- TiPbCSn (space group P3m1), at 1 GPa: DFT-PBEsol lattice constant a 3.389 Å, lattice constant c 16.20 Å, density 7.951 g/cm³, mean distance to the nearest neighbour 2.386 Å, shortest distance from Sn to its first shell of neighbours 2.113 Å, longest distance from Sn to its first shell of neighbours 2.130 Å
- ordered TaAs0.5P0.5 (space group Imm2, no. 44), -0.5% biaxial strain in the (001) plane: DFT-PBE computed band gap 0.00 eV
- W2S3Se (space group P-3m1), P-3m1 order with 5% unlike pairs: DFT-r2SCAN (remark: doubtful: it includes the strain energy of another functional's geometry) formation energy -0.82 eV per atom
- LaLuGa2O6 (space group I-42m): r²SCAN+rVV10 electron effective mass 0.82 electron masses
- Au (space group Im-3m, no. 229): SCAN density of states within about 0.2 eV of the Fermi level 0.282 states/eV per atom, mean Fermi velocity 14.29 10⁵ m/s
- intermetallic ScMg2 (space group I41/amd, no. 141): DFT-PBE density 2.253 g/cm³, mean distance to the nearest neighbour 3.072 Å, lattice constant a 4.915 Å, lattice constant c 22.84 Å, mean distance from the Mg site to its 12 nearest neighbours 3.225 Å
- Mn3SSe2 (space group C2/m), +3% biaxial strain in the (010) plane: DFT-PBE magnetic moment 0.00 μB per atom
- KZnLuH6 (potassium zinc lutetium hydride) (space group P3m1, no. 156): DFT-PBEsol lowest optical phonon at the zone centre (negative if imaginary) -634.3 cm⁻¹
- Ag2AuBr3 (silver gold bromide) (space group P-3m1, no. 164): DFT-PBE computed band gap 0.00 eV
- GaS (gallium sulfide), free-standing 2D crystal, +1.5% uniaxial strain in its plane, at right angles to a shortest lattice vector: HSE06@PBE computed band gap 3.25 eV
- Ag2PbO2 (silver lead oxide) (space group C2/c, no. 15): GLLB-SC (remark: doubtful) hole mass (harmonic mean over directions) 1.182 m_e
- CdBe3F8 (cadmium beryllium fluoride) (space group C2/m, no. 12): DFT-PBEsol (remark: without LO-TO splitting) highest zone-center phonon 739 cm⁻¹